formula & symmetry & case & theory & remark & result \\
\hline
CdMgTe (Cd content 62.9%) & F-43m, #216 & chemically disordered alloy & hybrid DFT (HSE06) & - & computed band-gap energy (incl. SOC) 1.91 eV; computed bandgap bowing coefficient b 0.23 eV \\
(Al0.625Co0.375)2O3 & R-3c, #167 & chemically disordered alloy & hybrid DFT (HSE06) & - & computed band-gap energy (incl. SOC) 4.10 eV \\
TaRhTe2 & P2_1/c, #14 & - & r2SCAN+rVV10 & - & computed band-gap energy (incl. SOC) 0.00 eV \\
(Ga0.625Sb0.375)2O3 & C2/m, #12 & chemically disordered alloy & hybrid DFT (HSE06) & The cell didn't keep the structure that is given, since its atoms moved up to 1.7 Å from their sites, so its values are those of a distorted form & computed band-gap energy (incl. SOC) 3.16 eV \\
MgW0.5Mo0.5O4 & P2/c & random alloy & hybrid DFT (HSE06) & - & computed band-gap energy (incl. SOC) 4.19 eV; computed min. direct gap 4.21 eV; computed bandgap bowing coefficient b 0.91 eV \\
Sc0.875Bi0.125VO4 & I4_1/amd, #141 & chemically disordered alloy & hybrid DFT (HSE06) & - & computed band-gap energy (incl. SOC) 3.74 eV \\
AgIn(Se0.25S0.75)2 & I-42d, #122 & chemically disordered alloy & hybrid DFT (HSE06) & - & computed band-gap energy (incl. SOC) 1.31 eV; computed bandgap bowing coefficient b 0.03 eV \\
GaTeSe (Se content 75%) & P6_3/mmc, #194 & chemically disordered alloy & hybrid DFT (HSE06) & - & computed band-gap energy (incl. SOC) 1.63 eV; computed min. direct gap 1.70 eV; computed bandgap bowing coefficient b 0.06 eV \\
Zr0.95Ti0.05O2 & P2_1/c, #14 & chemically disordered alloy & hybrid DFT (HSE06) & - & computed band-gap energy (incl. SOC) 4.63 eV \\
Al3InC3 & R-3m, #166 & chemically disordered alloy & hybrid DFT (HSE06) & - & computed band-gap energy (incl. SOC) 1.93 eV; computed min. direct gap 2.48 eV \\
Zr2TaS6 & C2/m, #12 & - & r2SCAN+rVV10 & - & computed band-gap energy (incl. SOC) 0.00 eV \\
(Sc0.65In0.35)2Ge2O7 & C2/m, #12 & chemically disordered alloy & hybrid DFT (HSE06) & The cell didn't keep the structure that is given, since the atoms of one kind of site moved 0.09 Å together, so its values are those of a distorted form & computed band-gap energy (incl. SOC) 5.09 eV \\
Hf0.875Zr0.125SiO4 & I4_1/amd, #141 & chemically disordered alloy & hybrid DFT (HSE06) & - & computed band-gap energy (incl. SOC) 6.77 eV \\
Zn0.75Mg0.25GeAs2 & I-42d, #122 & chemically disordered alloy & hybrid DFT (HSE06) & - & computed band-gap energy (incl. SOC) 1.03 eV; computed bandgap bowing coefficient b 0.32 eV \\
Ge0.625Sn0.375S & Pnma & random alloy & hybrid DFT (HSE06) & - & computed band-gap energy (incl. SOC) 1.54 eV; computed min. direct gap 1.84 eV; computed bandgap bowing coefficient b 0.34 eV \\
Zn0.857Pb0.143Te & F-43m & random alloy & hybrid DFT (HSE06) & The cell didn't keep the structure that is given, since its atoms moved up to 1.4 Å from their sites, so its values are those of a distorted form & computed band-gap energy (incl. SOC) 1.59 eV \\